Formula; System; Method; Remark; Mean length of the stretching bonds [Å]; Cartesian force constant between the bond's two atoms (along the bond) [eV/Å²]
α-cristobalite SiO2(101) with 4.9 single silanols per nm²; band of the symmetric C-H stretch of CH3 bonded to N (one mode per cell) at the reacting site after the step O-HfCl3* + MeNH2 → O-HfCl2(NHMe)* + HCl (earlier: HfCl4 binds at O-H and loses Cl as HCl), 1.6 nm² cell; r²SCAN+rVV10; the product may have lower forms; 1.094; 29.4